Computed values

formula, space group, case, theory, average displacement of first-nearest-neighbor atoms away from the defect site [angstrom], maximum change in position of a host atom [angstrom]
GaCuSiSe4, No. 82, "neutral point defect Va_Cu, simulation box of 35 atoms", DFT (r2SCAN), -0.112, 0.137